Simulation summary

Cu(IO3)2 in P21 was studied in HSE06 hybrid DFT, where its highest vibration at Γ, without the longitudinal shift, in HSE06 equals 841 cm⁻¹, its strength of the strongest infrared line in HSE06 equals 1170 km/mol per formula unit, its strength per volume of all the infrared lines in HSE06 equals 37.53 km/mol per Å³, its share of the strongest infrared line in the strength of all, in HSE06 equals 23 % and its frequency of the strongest infrared line in HSE06 equals 764 cm⁻¹.
Within HSE06 hybrid DFT, SrCa2Ti2O7 in Cmc2_1, orthorhombic is found to have a highest vibration at Γ, without the longitudinal shift, in HSE06 of 835 cm⁻¹, a strength of the strongest infrared line in HSE06 of 4701 km/mol per formula unit, a strength per volume of all the infrared lines in HSE06 of 126.75 km/mol per Å³, a share of the strongest infrared line in the strength of all, in HSE06 of 25 % and a frequency of the strongest infrared line in HSE06 of 170 cm⁻¹.